Computed values

With PBEsol on HSE06 geometries, we obtain for a defect pair of Li on the Ga site and Zn on the Ga site (Li_{Ga}–Zn_{Ga}) in wurtzite GaN (charge -1, spin 1, about Cs symmetry, nucleus: N with 3 Ga at 1.95 Å and 1 Li at 2.28 Å, with the most spin) an isotropic ¹⁴N hyperfine coupling a of 6.67 MHz, an axial ¹⁴N hyperfine coupling b (A∥ = a + 2b) of 10.8 MHz, a quadrupole coupling eQVzz/h of ¹⁴N of 1.58 MHz and a net spin on the atom (in its Voronoi cell) of 0.476 electrons.
Calculations on Na_i in amorphous Ta4N (starting positions at the largest voids, after relaxation, mean over sites) with PBEsol on r2SCAN geometries (remark: not checked against measurements; a learned potential made the glass) yield a solution energy (against bulk Na) of 2.54 eV.
Calculations on ferromagnetic Ni(100) with one Ni atom at a depth of 5.2 Å replaced by Ta with r2SCAN+rVV10 on rescaled rev-vdW-DF2 geometries (remark: the same calculation in rev-vdW-DF2 missed its lab check on pure metals) yield a substitution energy (Ta taken from solid Ta, Ni returned to ferromagnetic solid Ni) of -0.57 eV.
Calculations on Ru at the Σ3 (112)[1-10] symmetric tilt grain boundary (coherent twin) in bcc W (substituted for W, areal solute concentration 1.36 atoms/nm²) with r²SCAN yield a shortest Ru-W distance of 2.68 Å, a Bader charge of the Ru solute of -0.76 e and an expansion normal to the boundary, relative to the clean one of -0.02 Å.
Calculations on Mo on the Al site (Mo_{Al}) in sapphire (Al2O3) (charge +1, spin 1, about C1 symmetry, nucleus: O with 3 Al at 1.85 to 2.01 Å and 1 Mo at 1.99 Å, 1.99 Å from the atom with the most spin) with r2SCAN on HSE06 geometries (remark: in a test radical the isotropic part was over 25% off the all-electron value) yield an isotropic ¹⁷O hyperfine coupling a of -4.95 MHz and an axial ¹⁷O hyperfine coupling b (A∥ = a + 2b) of 3.08 MHz.
Calculations on NaCl-type Zn0.67Mg0.33O with Be substituting 4.17% of the cations (unstressed, disorder represented by a single Zn30Mg16Be2O48 quasirandom cell) with LDA (remark: not checked against measurements) yield a lattice constant a of 4.190 Å.
Calculations on the reaction MoO2* → MoO* + O* on Si-terminated Mo3Si(110) precovered with 11.8 O per nm² (1.35 nm² cell) with rev-vdW-DF2 (remark: the layer has a lower arrangement that the search missed; the surface itself rearranges; the layer rearranges into a higher form than its reference, and a lower one may exist) yield a Mo-O distance in the transition state (breaking bond) of 2.69 Å, a magnitude of the transition state's imaginary frequency (rigid slab) of 139 cm-1, a net Bader charge on the adsorbate in the transition state of -2.06 e and a zero-point correction to the forward barrier of -0.03 eV.
With ωB97M-V//r2SCAN+rVV10, we obtain for the reaction Ca* + 2 F* + Ga(NMe2)3(g) → Ca vacancy + CaF(NMe2)(g) + GaF(NMe2)2(g) at a top Ca atom (originally bonded to 7 F) on CaF2(111) (1.52 nm² cell) (remark: r2SCAN+rVV10 missed its lab check on which materials etch) an overall reaction energy per atom removed of 7.64 eV.
With r2SCAN on HSE06 geometries, we obtain for a defect pair of La on the Zr site and an O-site vacancy (La_{Zr}–V_{O}) in monoclinic O2Zr (P2_1/c) (charge +2, spin 1/2, on the O site with 3 Zr at a mean 2.09 Å, about C1 symmetry, nucleus: O with 3 Zr at 2.15 to 2.62 Å and 1 O at 2.43 Å, with the most spin) a quadrupole coupling eQVzz/h of ¹⁷O of -10.6 MHz and a net spin on the atom (in its Voronoi cell) of 0.683 electrons.
With DD-PBE0 on HSE06 geometries, we obtain for W on Ti's site in rutile TiO2 (P42/mnm) (charge 0, spin 1, about Cs symmetry, nucleus: W with 6 O at 1.87 to 1.99 Å, part of the defect, 3.61 Å from the atom with the most spin) a net spin on the atom (in its Voronoi cell) of 0.591 electrons.
With LAK on r2SCAN geometries, we obtain for a Zn atom (bonded to 4 O; 3.64 Å from the defect) at an O vacancy (charge +2; the missing O was bonded to 2 In and 2 Zn; nearest metals Zn at 2.1 Å, In at 2.2 Å, In at 2.3 Å, Zn at 2.4 Å and Zn at 3.2 Å) in amorphous In-Ga-Zn-O (In:Ga:Zn = 5:1:6) (remark: such values missed their lab check; a learned potential made the glass) a quadrupole coupling C_Q of ⁶⁷Zn of 23.5 MHz.
With r2SCAN on r2SCAN+rVV10 geometries, we obtain for a substrate-free HfO2 film 8 cation layers thick, cut parallel to the (101) plane of the tetragonal P42/nmc crystal (top and bottom surfaces each with 4 H2O added per 45 Å², Miller indices of the 3.6 × 3.6 × 5.2 Å cell) (remark: the same calculation in r2SCAN+rVV10 missed its lab check; it may have no barrier to the lower form; only metastable) a surface energy (mean of both faces, relative to the crystal and free H2O at 0 K) of -0.32 J/m2 and an energy change from the bare film (per H2O taken up, negative if favorable) of -1.140 eV.